Computed values

| Formula | Space group | Case | Method | Remark | Result |
|---|---|---|---|---|---|
| polar orthorhombic HfO2 | #29 | tantalum substituting for hafnium next to lanthanum substituting for hafnium, charge -1, spin 1/2, about C1 symmetry, nucleus: Ta with 7 O at 1.94 to 2.26 Å, part of the defect and with the most spin | HSE | the electron may be partly the host's own | Voronoi spin population of the atom 0.673 electrons; site-projected net spin of s character (PAW sphere) 0.085 electrons; p-projected spin magnetization within the atom's PAW sphere 0.003 electrons; integrated d spin density inside the atomic PAW sphere 0.651 electrons; f-projected spin magnetization within the atom's PAW sphere 0.001 electrons |
| beta-SiC | - | tungsten substituting for silicon, 3C polytype, charge +1, spin 1/2, about D2d symmetry, nucleus: Si with 4 C at 1.87 to 1.90 Å, 3.13 Å from the atom with the most spin, mean of 8 alike | HSE | - | Voronoi spin population of the atom 0.017 electrons; site-projected net spin of s character (PAW sphere) 0.004 electrons; p-projected spin magnetization within the atom's PAW sphere 0.008 electrons; integrated d spin density inside the atomic PAW sphere 0.001 electrons |
| diamond cubic Si | Fd-3m | Ge on Si's site next to Te on Si's site, charge +1, spin 1/2, about C3v symmetry, nucleus: Te with 3 Si at 2.63 to 2.64 Å and 1 Ge at 2.73 Å, part of the defect, 2.73 Å from the atom with the most spin | PBEsol on HSE06 geometries | probably depends on the cell's size; sensitive to the k-mesh | Voronoi spin population of the atom 0.024 electrons |
| monoclinic ZrO2 | #14 | titanium substituting for zirconium next to hafnium substituting for zirconium, charge -1, spin 1/2, about C1 symmetry, nucleus: Zr with 7 O at 2.06 to 2.29 Å, 3.43 Å from the atom with the most spin | r²SCAN on HSE06 geometries | - | Voronoi spin population of the atom 0.006 electrons |